{"compound": "Cu", "space_group": "Fm3̄m, No. 225", "system": "Bᵢ, under 1 bar each of B2H6 and H2, if no compound forms", "method": "r²SCAN", "remark": "this method missed its lab check on heats of solution", "log10 of the boron solubility (atoms per host atom) at 100 °C": -16.8, "log10 of the boron solubility (atoms per host atom) at 400 °C": -7.0, "log10 of the boron solubility (atoms per host atom) at 800 °C": -2.4}
{"compound": "Pt", "space_group": "Fm3̄m, No. 225", "system": "Bᵢ, under 1 bar each of B2H6 and H2, if no compound forms", "method": "RPBE on rescaled r2SCAN geometries", "remark": "the same calculation in r2SCAN missed its lab check on heats of solution; run without spin, though r2SCAN would give the crystal moments; beyond the dilute limit, so only a formal value", "log10 of the boron solubility (atoms per host atom) at 100 °C": 11.5, "log10 of the boron solubility (atoms per host atom) at 400 °C": 8.7, "log10 of the boron solubility (atoms per host atom) at 800 °C": 7.5}
{"compound": "CuAl2", "space_group": "I4/mcm", "system": "interstitial B, under 1 bar each of B2H6 and H2, if no compound forms", "method": "r2SCAN+rVV10 on rescaled r2SCAN geometries", "remark": "not checked against measurements; beyond the dilute limit, so only a formal value", "log10 of the boron solubility (atoms per host atom) at 400 °C": -1.6, "log10 of the boron solubility (atoms per host atom) at 800 °C": 1.1}
{"compound": "TiAl3", "space_group": "I4/mmm", "system": "interstitial B, under 1 bar each of B2H6 and H2, if no compound forms", "method": "r2SCAN+rVV10 on rescaled r2SCAN geometries", "remark": "not checked against measurements", "log10 of the boron solubility (atoms per host atom) at 100 °C": -5.2}